ZnSnCl6 (P312)
functional: MACE-MPA-0 (machine-learned potential)
volume per atom: 23.9 Å^3/atom